DFT results

Formula & Symmetry & Case & Theory & Remark & Result \\
\hline
Rh & Fm$\bar{3}$m, #225 & randomly distributed Si_Rh substitutional defects, concentration of 5.8 per 100 host sites, no thermal vibrations, isotropic average & PBEsol + Kubo-Greenwood & not checked against measurements & residual resistivity 21.2 μΩ cm; residual resistivity per defect concentration 3.7 μΩ cm per % of sites \\
4-layer stack of H-MoTe2 in AbA BaB AcA CaC stacking & - & site order: bottom to top, uppercase = anion & r2SCAN+rVV10 & not checked against measurements & share of the conduction band minimum on layer 1 from the bottom 23 %; share of the conduction band minimum on layer 2 from the bottom 43 %; share of the conduction band minimum on layer 3 from the bottom 25 %; share of the conduction band minimum on layer 4 from the bottom 9 % \\
zinc-blende AlAs & F-43m & F on As's site, charge +2, F relaxed off the site, no free-carrier scattering, 1e20 defects/cm³, 300 K, relaxation-time approximation & PBEsol (partly with r2SCAN force constants) + T-matrix and Boltzmann transport & the same calculation in r2SCAN missed its lab check on dopants that give free carriers; the defect's scattering is probably a little low & phonon frequency (below which 50% of the heat is carried) 1.2 THz; phonon mean free path (below which 50% of the heat is carried) 330 nm \\
SiO$_{2}$ with an amorphous structure & - & one H2 molecule, at rest in the lowest-energy site of one cell, centered 3.12 Å from the nearest atom of the pristine glass, shortest contact H–O 2.80 Å & r2SCAN+rVV10 & a learned potential made the glass & harmonic wavenumber of the guest with the glass held still (highest mode) 4350 cm-1; harmonic wavenumber of the guest with the glass held still (2nd highest mode) 260 cm-1; harmonic wavenumber of the guest with the glass held still (3rd highest mode) 220 cm-1; harmonic wavenumber of the guest with the glass held still (4th highest mode) 150 cm-1 \\
InAs & F-43m & in tension along [100], other stresses relaxed & r2SCAN & - & transverse strain (along [010], at 30% tensile strain) -7.1 %; transverse strain (along [010], at 32.5% tensile strain) -7.8 %; transverse strain (along [010], at 35% tensile strain) -8.6 %; transverse strain (along [010], at 37.5% tensile strain) -10.1 % \\
gaseous W(CO)4(SMe2) & - & name: tetracarbonyl(dimethyl sulfide)tungsten & binary-encounter-Bethe (BEB) theory on Hartree-Fock orbitals with an ωB97M-V threshold & not checked against measurements; Hartree-Fock's electronic state may differ from DFT's & total electron-impact ionization cross section at 50 eV 23.0 Å²; total electron-impact ionization cross section at 70 eV 24.8 Å²; total electron-impact ionization cross section at 100 eV 24.6 Å²; total electron-impact ionization cross section at 200 eV 20.2 Å²; total electron-impact ionization cross section at 500 eV 12.1 Å²; total electron-impact ionization cross section at 1000 eV 7.45 Å² \\
bare (110)-oriented tantalum surface & - & surface Ta atom (bonded to 10 Ta, and to Al of the adsorbate; level with the adsorbate-free surface's top heavy atom; one of 2 alike) beside reacted AlCl3 (split into Al (on Ta) and 3 × Cl (on Ta)), surface coverage 0.81 nm⁻² & r2SCAN+rVV10 & other products may be lower & shortest bond length Ta-Ta 2.73 Å; longest bond length Ta-Ta 3.48 Å; bond length Ta-Al (to the adsorbate) 2.62 Å \\
an isolated pair of neutral Co and Sn atoms & - & lowest electronic state found, head-on collision, by centre-of-mass energy & scalar-relativistic MP2 & not checked against measurements; less sure, as one determinant describes the pair poorly; far from CCSD(T), as second order isn't enough & distance of closest approach (at 1 eV) 1.976 Å; distance of closest approach (at 3 eV) 1.677 Å \\
W (110), bare & - & dichlorobis(cyclopentadienyl)hafnium adsorbed on a full inhibitor layer of (dimethylamino)trimethylsilane (bound by SiMe3(NMe2) → SiC5H14N* + ½ H2; 2.0 per nm²), less one molecule per cell,, 1.48 nm² supercell & r2SCAN+rVV10 & - & shortest distance from the molecule's Cl to the surface's W 2.52 Å; height of the precursor's Hf above the undisturbed layer's top heavy atom -1.6 Å; net Bader charge of the adsorbed molecule -0.51 e \\
F$_{2}$ on H-precovered Ru(0001) at one monolayer, H in fcc hollows & - & coverage 0.99 per nm², reacted: split into HF (with H from the surface, unbound) and F (on Ru), 1 F-F bond opened & r2SCAN+rVV10 & - & shortest bond from adsorbate F to surface Ru 2.27 Å; shortest bond from adsorbate F to surface H 0.94 Å \\
the gas-phase reaction Hf(NEt2)4 → Hf(NHEt)(NEt2)3 + C2H4 & - & - & transition-state theory on ωB97M-V//PBE0-D3(BJ) & not checked against measurements & log10 of the high-pressure rate constant in s⁻¹ (200 °C) -16.8; log10 of the high-pressure rate constant in s⁻¹ (300 °C) -11.6; log10 of the high-pressure rate constant in s⁻¹ (400 °C) -7.9 \\
Al_5/Gr & - & most stable of the structures adsorbed flat & r2SCAN+rVV10 & - & shortest Al-Al distance within the cluster 2.48 Å; shortest distance to a surface C atom 3.46 Å; net Hirshfeld spin moment on the cluster 0.8 μB; adhesion energy against the free cluster frozen in this shape (positive if bound) 0.64 eV \\
layered hexagonal (held flat) GaN with Sc on 41.7% of the cation sites & - & clamped to the wurtzite phase's (0001) plane at +3% biaxial strain, one quasi-random Ga28Sc20N48 cell & r2SCAN+rVV10 & not checked against measurements & energy relative to the wurtzite film 117.2 meV per formula unit \\
intermediate in the aqueous cleavage of the Si-C bond of Si(OSiH3)(OH)2-CH3 (a cluster model of a low-k organosilicate) by acid hydrolysis with H3O⁺ & - & 3 further explicit waters, etchant at 1 mol/L, dissociative path; at this point: with the bond broken and nothing in its place & B3LYP-D4/C-PCM & - & Si-C distance (bond to the leaving group) 2.862 Å \\
amorphous phase of In-Ga-Zn-O with 1:4:1 cation stoichiometry & - & O atom (neighbours Ga at 1.84 Å (which has 5 O), Ga at 2.09 Å (4 O), Ga at 2.21 Å (6 O), In at 2.27 Å (5 O); 2.27 Å from the defect) at an O vacancy (charge +1; the missing O was bonded to 3 Ga; nearest metals Ga at 1.8 Å, Ga at 2.0 Å, Ga at 2.2 Å, Ga at 3.1 Å and Zn at 3.1 Å) & r2SCAN & a learned potential made the glass; it may ionize in a larger cell; this form is never the stable one in HSE06 & net s spin on the atom (in its PAW sphere) 0.010 electrons; net p spin on the atom (in its PAW sphere) 0.058 electrons \\
aqueous conversion of [Mn(C2H7NO)(H2O)4]²⁺ (octahedral, sextet, ligand bound by 1 alcohol OH and 1 amine N, protonated at coordinated alcohol O) to [Mn(C2H7NO)(H2O)5]²⁺ (octahedral, sextet, ligand bound by 1 amine N, protonated at alcohol O) & - & balanced by liquid water; ligand, in any protonation state: ethanolamine & PBE0-D3(BJ)/SMD//B3LYP-D4 with no outer waters & not checked against measurements & standard Gibbs energy change at 25 °C 14.4 kJ/mol \\